crystal & space group & case & functional & remark & surface energy σ [J m-2] & lab value \\
\hline
(001)-oriented ordered NiGe$_{0.5}$Si$_{0.5}$ surface & P2$_{1}$, No. 4 & 4.6 Å thin film & r²SCAN+rVV10 & doubtful: it includes the strain energy of another functional's geometry & 1.0 & - \\
Cu2O & Pn-3m & (111) surface, 12.2 Å film & DFT-PBE & doubtful: it includes the strain energy of another functional's geometry & 0.7 & - \\
(11-20)-oriented wurtzite GaP surface & - & 5.8 Å thin film & WC & doubtful: it includes the strain energy of another functional's geometry & 0.9 & GaP (F-43m): surface energy 1.5 J/m² (single crystal, (110) face, indentation bend fracture) \\
rock-salt CdTe & Fm-3m & (110) surface, 12.9 Å film & DFT-PBE & - & 0.3 & - \\
fluorite-type CoSi2 & Fm-3m & (111) surface, 12.3 Å film & optB86b-vdW & doubtful: it includes the strain energy of another functional's geometry & 1.8 & - \\
WN (tungsten nitride) & P6$_{3}$mc, No. 186 & (10-10) facet, 7.5 Å thin film & RPBE & doubtful: it includes the strain energy of another functional's geometry & 1.1 & - \\
(110)-oriented zincblende GaAs surface & - & 6.1 Å thin film & DFT-PBE & - & 0.6 & surface energy 0.86 J/m² (zinc-blende, (110) face) \\
(10-10)-oriented zeta′-Ag$_{2}$Ga surface & - & 13.6 Å thin film & MACE-MPA-0 (machine-learned potential) & - & 0.7 & - \\
WIrO$_{4}$ (tungsten iridium oxide) & Cmmm, No. 65 & (100) facet, 6.6 Å thin film & MACE-MPA-0 (machine-learned potential) & - & 1.1 & - \\
Ag2InN2I & I-4m2 & (100) surface, 8.5 Å film & DFT-PBEsol & - & 0.6 & - \\
PtPdSi2 & Pmn21 & (010) surface, 11.1 Å film & MACE-MPA-0 (machine-learned potential) & - & 1.5 & - \\
(010)-oriented FeB-type TiSi surface & - & 5.5 Å thin film & DFT-r2SCAN & - & 2.0 & - \\
Hf2Zr2C3N & R-3m & (11-20) surface, 8.2 Å film & PET-MAD-S 1.6 (machine-learned potential) & - & 3.5 & - \\
(100)-oriented rutile GeO$_{2}$ surface & - & 6.6 Å thin film & SevenNet-l3i5 (machine-learned potential) & - & 0.8 & - \\
Co$_{2}$HfSi$_{2}$ (cobalt hafnium silicide) & I4/mmm, No. 139 & (100) facet, 3.7 Å thin film & MACE-MPA-0 (machine-learned potential) & - & 2.4 & - \\
(111)-oriented vacancy-ordered double perovskite Cs$_{2}$PbCl$_{6}$ surface & Fm-3m, No. 225 & 6.3 Å thin film & PET-MAD-S 1.6 (machine-learned potential) & - & 0.1 & - \\